Calculated properties

We ran optB88-vdW//rev-vdW-DF2 on the reaction Rh(Me-amd)(CO)* → Rh(CO)* + Me-amd* on Al/Rh-terminated RhAl(110) (Me-amd: N,N'-dimethylacetamidinate) (remark: this method puts whole depositions too far uphill) and found that its energy change of the surface reaction, each species adsorbed on its own is 0.28 eV. We ran rev-vdW-DF2 on the elementary step CH2CHCHCH2* + * → CH2CHCCH2* + H* on Rh(211) (remark: not checked against measurements) and found that its energy change of the surface reaction, each species adsorbed on its own is 0.47 eV. When the elementary step CH3CHC(O)CHCHCHCH* + * → CH3CHC(O)CHCHCHC* + H* on Ir(111) is calculated with r2SCAN+rVV10//rev-vdW-DF2 (remark: not checked against measurements), the energy change of the surface reaction, each species adsorbed on its own is -0.06 eV. We ran ωB97M-V//r2SCAN+rVV10 on the reaction O-[C3H9Si]* + Hf(NMe2)4 → O-Hf(NMe2)3* + [C3H9Si]NMe2 (Hf(NMe2)4 = tetrakis(dimethylamido)hafnium) at a full inhibitor layer of (dimethylamino)trimethylsilane (bound by SiMe3(NMe2) + H* → SiC3H9* + C2H7N; 3.9 per nm²), less one molecule per cell, on amorphous Ta2O5 with 4.7 OH per 100 Å² of surface (1.27 nm² cell) (remark: not checked against measurements; one patch of a glass that a learned potential made; the slab has a lower form) and found that its ΔEr for forming the adsorbed products from the non-interacting reactants is -0.38 eV and its E(separated products) − E(separated reactants) is -0.49 eV.